Task: estimate the DFT (r2SCAN) result for tetragonal TaV3C4 (No. 139).
Answer: volume 9.6 Å³/atom

Task: estimate the r²SCAN+rVV10 result for cubic Cs2ThUSe6 (No. 225).
Answer: density 5.94 g/cm³, energy above competing phases 69 meV/atom and cohesive energy 4.56 eV/atom